HSE06 on r2SCAN+rVV10 geometries predicts that the tetragonal (P42/nmc) phase of Hf$_{0.5}$Zr$_{0.5}$O$_2$ doped with Li on 6.25% of cation sites, with 4.69% of the O sites vacant for charge compensation (relaxed lattice parameters and positions (zero stress), one Hf$_{15}$Zr$_{15}$Li$_2$O$_{61}$ SQS, no configurational averaging) (remark: the same calculation in r2SCAN+rVV10 missed its lab check; the polar phase is strongly distorted; the tetragonal cell is distorted, and is tetragonal only on average; nearer to cubic than to tetragonal) has an energy referenced to the polar Pca21 structure of -30.9 meV per formula unit.

HSE06 at r2SCAN's lattice gives a Si-for-Hf substitution ($\mathrm{Si_{Hf}}$) in polar orthorhombic HfO$_2$ (Pca2$_1$, No. 29) (C1 geometry, q = -2) a smallest bond length r(Si–O) at the defect centre of 1.751 angstrom.

r2SCAN+rVV10 with HSE06 band edges gives Sb on Cd's site in Mg3CdTe4 (P-43m) (an ordered alloy) (remark: such peaks were too low in GaN) a free-to-bound emission peak (radiative hole capture, initial q = 0) of 0.90 eV.

DFT-HSE06 gives a Re-for-Al substitution ($\mathrm{Re_{Al}}$) in sapphire (Al$_2$O$_3$) (charge -1, spin 1/2, about C1 symmetry, nucleus: Al with 6 O at 1.81 to 2.00 Å, 3.28 Å from the atom with the most spin) (remark: the isotropic part lacks core polarization) a smallest-magnitude principal value of the ²⁷Al hyperfine tensor of 8.67 MHz, a principal ²⁷Al hyperfine coupling of second-largest magnitude of 9.29 MHz and a ²⁷Al principal hyperfine constant A$_{ii}$ (largest in magnitude) of 11.3 MHz.

PBEsol ΔSCF on r2SCAN+rVV10 geometries predicts that a C atom (bonded to 2 H, O and C; one of 3 alike) of intact adsorbed (3-aminopropyl)triethoxysilane on clean Cu(111) (areal coverage of 0.67 per square nanometer) (remark: not checked against measurements) has a core-level C 1s binding-energy shift (relative to C bonded to 2 H, O and C in gaseous APTES, after adding the adsorbate-free surface's work function) of -0.87 eV.

r2SCAN-D4//ωB97X-D3(BJ) gives the gas-phase reaction of Mo(N(CH$_3$)$_2$)4 with SiH$_2$Cl$_2$ to form Mo(N(CH$_3$)$_2$)3(SiHCl$_2$) and HN(CH$_3$)$_2$ (remark: not checked against measurements) a Δ$_r$H(298 K) of 17.0 kJ mol⁻¹.

optB88-vdW//rev-vdW-DF2 predicts that Ir(CH$_2$CH)(C$_2$H$_4$)* dissociation into Ir(C$_2$H$_4$)* and CH$_2$CH* on Ir(100) (remark: the same calculation in rev-vdW-DF2 missed its lab check) has a forward activation barrier from the adsorbed reactant of 0.34 eV.

HSE06 on r2SCAN geometries predicts that an O atom (bonded to 2 In and 2 Zn; 3.05 Å from the defect) at an O vacancy (charge 0; the missing O was bonded to 3 In and 1 Zn; nearest metals In at 1.8 Å, Zn at 2.1 Å, In at 2.3 Å, In at 2.3 Å and Ga at 3.3 Å) in amorphous indium gallium zinc oxide with an atomic ratio of In:Ga:Zn = 2:1:1 (remark: such values missed their lab check; a learned potential made the glass; the sign means little, as η is near 1) has a ¹⁷O C_Q of -2.37 MHz.